First-principles data

r2SCAN gives a (100)-oriented film of Pd7In (t ≈ 8 Å, outermost In atoms replaced with Mg) a vacuum work function of 4.81 eV.
SCAN+rVV10 gives the (11-20) surface of SrSbAsO6 (space group P312) (7.7 Å film) an E_vac − E_VBM of 7.41 eV.
LDA gives Ca incorporated on the Sr sublattice (Ca_Sr) in Sr2AgAuO4 (space group C2/m) (1 in every 6 substituted) a calculated largest energy gap near the Fermi level of 1.484 eV and a calculated HOMO-LUMO gap of 1.484 eV.
HSE06 gives the (11-20) surface of Nb2Ru (space group P-3m1) (9.0 Å film) a mean density of states in a window of roughly ±0.2 eV centred on EF of 0.592 states/eV per atom.
HSE06 gives Nb2Mo2S3Se5 (space group P3m1) a mean density of states in a window of roughly ±0.4 eV centred on EF of 0.371 states/eV per atom.
HSE06 gives Pd2NiGe4(11-20) (space group R-3m) (9.6 Å slab) a mean density of states in a window of roughly ±0.2 eV centred on EF of 0.361 states/eV per atom.
MACE-MPA-0 (machine-learned potential) gives V2MnRu3(110) (space group P4/mmm) (8.5 Å slab) (remark: not the ground state) a specific surface energy of 2.20 J m⁻².
r2SCAN+rVV10+SOC gives a neutral S vacancy in a sheet of Nb2CSSe (35-atom cell) (remark: doubtful) a vacuum work function of 5.20 eV.
LDA gives BaTiO3(010) (space group C2/c) (10.8 Å slab) a calculated Eg^dir of 3.765 eV. When bulk BaTiO3 (P4mm) is measured, the smallest direct gap is 3.05 eV (298 K, optical absorption).
revTPSS predicts that SrV2O6 (space group C2/m) has a calculated energy gap of 2.62 eV.
HSE12s gives MgScGa(10-10) (space group P63/mmc) (8.2 Å slab) a mean density of states in a window of roughly ±0.2 eV centred on EF of 0.829 states/eV per atom.
PBEsol gives a neutral As-on-Ga antisite defect (As_Ga) (site 2 of 3) in In5Ga3As4Sb4 (space group P1) (32-site supercell, all Δμ = 0 relative to the elemental phases) a ΔEf of 1.29 eV.
r2SCANh predicts that K2CaSnO4 (space group P2/m) has a calculated largest energy gap near the Fermi level of 3.518 eV and a calculated HOMO-LUMO gap of 3.518 eV.
HSE06 gives O incorporated on the S sublattice (O_S) (6-fold site) in Nb6SnS8 (space group P-3) (1 in every 16 substituted) (remark: doubtful: this method may have relaxed the cell to another structure than the given one) a mean density of states in a window of roughly ±0.4 eV centred on EF of 0.160 states/eV per atom.
rev-vdW-DF2 gives Si incorporated on the Sb sublattice (Si_Sb) in BaRh2Sb (space group R-3m) (1 in every 8 substituted) a mean density of states in a window of roughly ±0.4 eV centred on EF of 0.638 states/eV per atom.
mBEEF gives an atomically thin sheet of Bi2Sb2S3Se3 (space group Pmc21) (2 layers thick) (remark: doubtful) an E_vac − E_VBM of 5.83 eV.
DD-RSH-CAM predicts that Co incorporated on the Zn sublattice (Co_Zn) in spinel ZnGa2O4 (1 in every 4 substituted) has a calculated largest energy gap near the Fermi level of 5.522 eV, a calculated HOMO-LUMO gap of 5.522 eV, a net magnetic moment of the simulation cell (spin only) of 3 μB and a maximum site-projected spin moment of 2.741 μB.
LDA predicts that Hg substituting for Ga (next to 3 N and 1 P) in Ga3Al5N4P4 (space group Pm) (1 in 6) (remark: doubtful: it includes the strain energy of another functional's geometry) has a substitution energy of 1.54 eV.
HSE06 predicts that ZrTiCu(100) (space group P4/nmm) (6.1 Å slab) has a calculated energy gap of 0.00 eV.
r2SCAN+rVV10 gives an atomically thin sheet of SnAt2 (space group P63mc) (2 layers thick) an average nearest-neighbor distance ⟨dNN⟩ of 3.263 angstrom, a thickness t measured between outermost atomic centres of 11.14 angstrom and an average interlayer spacing of 7.242 angstrom.
HSE06 predicts that As incorporated on the Al sublattice (As_Al) (13-fold site) in Ti6Ir7Al16 (space group Fm-3m) (1 in every 16 substituted) has a substitution energy of 1.09 eV.
HSE06 gives Y3PtIn5(10-10) (space group P-62m) (19.2 Å slab) (remark: doubtful: it includes the strain energy of another functional's geometry) a specific surface energy of 1.07 J m⁻².
r2SCAN+SOC predicts that Zr3TiSeTe7 (space group P3m1) has a mean density of states in a window of roughly ±0.4 eV centred on EF of 0.385 states/eV per atom.
r2SCAN gives Rh2PtSn (space group P4/mmm) a lattice constant a of 4.003 angstrom and a cell parameter along the c axis of 3.860 angstrom.
LDA predicts that Ca4La2As3O2(101) (space group I4/mmm) (4.4 Å slab) (remark: doubtful: it includes the strain energy of another functional's geometry) has a specific surface energy of 0.89 J m⁻².
HSE12s predicts that Bi2Te2Se (space group P21/m) has a calculated Eg^dir of 0.878 eV. As measured, Bi2Te2Se (R-3m) has a band gap of 0.3 eV (n-type).
HSE06 predicts that FrTl2Cl3(100) (space group I4/mmm) (9.4 Å slab) has a specific surface energy of 0.11 J m⁻².
HSE06+D3 gives CdI2-type NiO2 a lattice constant a of 2.760 angstrom and a cell parameter along the c axis of 4.550 angstrom.
HSE06 gives a neutral Mo-on-Zr antisite in Zr2MoGe6 (space group C222) (36-atom cell) a mean density of states in a window of roughly ±0.4 eV centred on EF of 0.278 states/eV per atom.
PBEsol predicts that Sc3Pt3CuGe2(10-10) (space group P-62m) (17.0 Å slab) has a calculated energy gap of 0.00 eV.
HSE06 predicts that RbCdSbBr5Cl (space group P1) has a calculated energy gap of 3.83 eV.
HISS predicts that TaMoSi(010) (space group Ima2) (9.0 Å slab) has a calculated energy gap of 0.00 eV.